Simulation summary

Lu$_2$TaNbO$_8$ in P2
functional: DFT (PBEsol)
energy at which optical absorption first reaches 10 per micrometre: 4.165 eV
reflectance (589 nm): 17.19 %
refractive index n (λ = 589 nm): 2.417
extinction coefficient κ (λ = 589 nm): 0.000
refractive index n (λ = 193 nm): 2.479
extinction coefficient κ (λ = 193 nm): 0.931

ZrTi2S in Cmcm
functional: hybrid DFT (HSE06)
remark: without LO-TO splitting
highest-frequency Γ mode without LO–TO splitting: 355 cm⁻¹

InGaSSe, sheet, +0.75% biaxial strain in its plane
functional: HSE06@PBE
electron affinity: 3.42 eV

TiWS$_2$Se$_2$ in P$\bar{3}$m1
functional: rVV10
average DOS within approximately ±0.4 eV of the Fermi level: 0.306 states/eV per atom
modulus of rigidity (Hill average): 25.25 GPa
modulus of elasticity (Hill average): 64.77 GPa
C$_{11}$: 159.1 GPa
C$_{12}$: 49.60 GPa
C$_{13}$: 11.87 GPa

Ba$_2$SnSTe$_2$Se in Immm
functional: MS-PBEl
volume: 34.8 Å3/atom

Hg$_4$ZnS$_4$Se in R3m
functional: SevenNet-0 (machine-learned potential)
volume: 26.4 Å3/atom

Cd$_3$MnS$_2$Se$_2$ in R$\bar{3}$m
functional: MACE-MPA-0 (machine-learned potential)
K$_0$: 67 GPa

PbO in Fm$\bar{3}$m, at the lattice parameters of BaO
functional: optPBE-vdW
modulus of rigidity (Hill average): 23.01 GPa
modulus of elasticity (Hill average): 57.30 GPa
C$_{11}$: 54.98 GPa
C$_{12}$: 28.74 GPa
C$_{44}$: 33.51 GPa
ν$_{VRH}$: 0.245